Calculated properties

crystal	space group	method	volume [Å³/atom]
Zr9N10	R3m	r2SCAN	12.6
orthorhombic NH₄InSeS	No. 24	r2SCAN+rVV10	16.1